Simulation summary

DFT-PBEsol gives ScGaAlN3 (P3m1) (+1% strain along the [1-100] axis, no transverse cell relaxation) a theoretical band gap of 1.25 eV.
DFT-PBEsol predicts that Ag3TaSSe3 (R3m) has a lowest optical phonon at the zone centre (negative if imaginary) of 43.28 cm⁻¹, a mean electronic relative permittivity of 5.575, a long-wavelength refractive index (mean over directions) of 2.361 and a birefringence (extraordinary less ordinary index) of 0.027.